The (0 1 0) surface plane of monoclinic palladium telluride (Pd5Te) (C2/m, monoclinic) (11.9 Å thick) was studied in HSE06 (remark: doubtful: it includes the strain energy of another functional's geometry), where its specific surface energy equals 1.33 J/m2.

Within HISS, the (11-20) surface plane of rhombohedral cesium rubidium copper antimonide (Cs3Rb2CuSb2) (R-3m, rhombohedral) (12.5 Å thick) (remark: doubtful: it includes the strain energy of another functional's geometry) is found to have a specific surface energy of 0.25 J/m2.

a monoclinic Rh-Co-Ni compound Rh4CoNi5(1 0 0) slab (C2/m, monoclinic) (12.8 Å thick) was studied in HSE06 (remark: doubtful: it includes the strain energy of another functional's geometry), where its specific surface energy equals 1.76 J/m2.

a hexagonal Ba-Zn-Ga compound BaZnGa(11-20) slab (P6_3/mmc, hexagonal) (8.7 Å thick) was studied in PBEsol, where its specific surface energy equals 0.76 J/m2.

The (001) surface of La2GaTe (Cmcm) (4.4 Å film) was studied in mBEEF (remark: doubtful: it includes the strain energy of another functional's geometry), where its specific surface energy equals 0.70 J/m2.

a cubic Ba-Cd compound BaCd(1 1 0) slab (Pm-3m, cubic) (14.7 Å thick) was studied in HSE06 (remark: doubtful: it includes the strain energy of another functional's geometry), where its specific surface energy equals 0.41 J/m2.

a hexagonal Cr4AuGeC2(11-20) slab (P-6m2, hexagonal) (5.8 Å thick) was studied in MACE-MPA-0 (machine-learned potential), where its specific surface energy equals 1.91 J/m2.

The (1 0 0) surface plane of tetragonal barium indium telluride (BaIn2Te4) (I422, tetragonal) (8.5 Å thick) was studied in r2SCAN+D3(BJ)-ATM, where its specific surface energy equals 0.28 J/m2.

Within LDA, an orthorhombic Ba-Au-Ag compound Ba3Au3Ag2(0 1 0) slab (Cmcm, orthorhombic) (11.6 Å thick) (remark: doubtful: it includes the strain energy of another functional's geometry) is found to have a specific surface energy of 0.71 J/m2.

a tetragonal Pb3SnSe3Te(1 1 0) slab (P4mm, tetragonal) (15.7 Å thick) was studied in HISS (remark: doubtful: it includes the strain energy of another functional's geometry), where its specific surface energy equals 0.18 J/m2.

Within PBEsol, the (101) surface of FeCu2Al4 (I4/mmm) (7.6 Å film) is found to have a specific surface energy of 1.69 J/m2.

an anticotunnite Li2O(0 1 0) slab (6.2 Å thick) was studied in r2SCAN, where its specific surface energy equals 0.87 J/m2.

Within HSE06, the (1 0 0) surface plane of tetragonal potassium vanadium oxide (K3VO4) (I-42m, tetragonal) (5.6 Å thick) is found to have a specific surface energy of 0.29 J/m2.

The (10-11) surface of Cu3Si2 (R-3m) (9.3 Å film) was studied in HSE06 (remark: doubtful: it includes the strain energy of another functional's geometry), where its specific surface energy equals 1.10 J/m2.

an orthorhombic Mg-Ir-Cu compound Mg3IrCu(1 0 0) slab (Cmcm, orthorhombic) (8.9 Å thick) was studied in HSE06 (remark: doubtful: it includes the strain energy of another functional's geometry), where its specific surface energy equals 1.10 J/m2.

Within r2SCAN, the (110) surface of ThSb (Pm-3m) (10.8 Å film) is found to have a specific surface energy of 0.76 J/m2.